Computed values

cubic Ag3CrSe4 (P-43m); r2SCAN+rVV10; Ag local moment -0.07 μ_B; Cr local moment 2.05 μ_B; Se local moment -0.13 μ_B
monoclinic Ag2SiSe3 (P21/c); DFT (r2SCAN); CBM effective mass 0.19 m0
monoclinic C8H7O2RbTe (P21/c); r2SCAN+rVV10; 44 component of the elastic stiffness tensor in Voigt notation 7.9 GPa; 55 component of the elastic stiffness tensor in Voigt notation 7.0 GPa; 66 component of the elastic stiffness tensor in Voigt notation 7.3 GPa; 15 component of the elastic stiffness tensor in Voigt notation -3.3 GPa; 25 component of the elastic stiffness tensor in Voigt notation 1.6 GPa; 35 component of the elastic stiffness tensor in Voigt notation -3.6 GPa
hexagonal Zr3Pd2CuZn3 (P-62m); DFT (r2SCAN); mean Bader basin volume V_Bader of Zr 14.4 Å3; mean Bader basin volume V_Bader of Pd 22.1 Å3; mean Bader basin volume V_Bader of Cu 15.9 Å3; mean Bader basin volume V_Bader of Zn 16.1 Å3